Simulation summary

DFT-PBEsol gives Ti5W (space group P-1, #2) a volume of 16.3 Å³/atom.